Calculated properties

[r²SCAN] monoclinic BaIrO3 (C2/m): maximum local spin magnetic moment μ_spin within a sphere = 0.28 μ_B
[r²SCAN] PtPd6Mo (Amm2): Fermi-level density of states = 0.82 per eV per atom
[r2SCAN+U] NbTiSr2O6 (P4/mmm): m(Ti) = 0.13 μ_B, m(Nb) = 0.04 μ_B
[r2SCAN+rVV10] Au2Ba6HI3 (C2/m): Drude plasma frequency = 0.52 eV, r.m.s. Fermi speed = 2.39 ×10⁵ m/s, ρλ = 463 ×10⁻¹⁶ Ω m², lowest free-carrier plasma energy = 0.29 eV, ħω_p (max) = 0.62 eV, best-axis ρλ = 329 ×10⁻¹⁶ Ω m²
[r2SCAN+U] UYF6 (Fm-3m): cell volume per atom = 23 Å^3/atom
[r²SCAN] GaAu2MgBa (I-4m2): Au–Ga nearest-neighbor distance = 2.70 Å, Mg–Au nearest-neighbor distance = 2.70 Å, Ba–Au nearest-neighbor distance = 3.49 Å
[r2SCAN+rVV10] livingstonite HgSb4S8: average atomic basin volume of mercury from Bader analysis = 25.5 Å³, average atomic basin volume of antimony from Bader analysis = 21.3 Å³, average atomic basin volume of sulfur from Bader analysis = 25.3 Å³
[r²SCAN] Ga3ZnY2 (Pmm2): Y 4d electron count per atom (filled states) = 2.2, Y 4d-band center vs. E_F (occupied states) = -2.12 eV, Zn 3d electron count per atom (filled states) = 9.9, Zn 3d-band center vs. E_F (occupied states) = -7.53 eV, Ga 4s electron count per atom (filled states) = 1.1, Ga 4s-band center vs. E_F (occupied states) = -6.99 eV
[r²SCAN] Lu2GeO5 (C2/c): C11 = 228 GPa, C12 = 77.1 GPa, C13 = 81.3 GPa, C22 = 189 GPa, C23 = 17.3 GPa, C33 = 117 GPa
[r²SCAN] Ba3In2(PO4)4 (P21/c): P 3p electron count per atom (filled states) = 1.1, occupied P 3p band centre relative to the VBM = -4.63 eV, O 2p electron count per atom (filled states) = 5.1, occupied O 2p band centre relative to the VBM = -2.40 eV
[r2SCAN+SOC] K2Cu(SeO4)2 (P-1): Cu orbital moment for magnetization along [1 −0.16 0.26] = 0.025 μ_B, Cu orbital moment for magnetization along [0.02 1 −0.36] = 0.026 μ_B
[r²SCAN] AuPt3La4 (Pmm2): unscreened plasma energy of the conduction electrons = 4.70 eV, minimum unscreened plasma energy over polarizations = 3.76 eV, lowest plasmon frequency = 11.76 eV, plasmonic FOM (−Re ε/Im ε) at 633 nm = 0.03, fraction of incident sunlight absorbed by an opaque specimen = 45 %, visible light transmittance of a 10 nm film = 40 %